- rocksalt barium selenide, -1.5% uniaxial deformation along [110]: DFT-PBEsol lowest ω$_{opt}$(Γ) (< 0 if imaginary) 106.0 cm-1, Tr(κ$_L$)/3 at 300 K 8.461 W m-1 K-1, orientation-averaged phonon thermal conductivity at 300 K for isotopically pure material 8.686 W m-1 K-1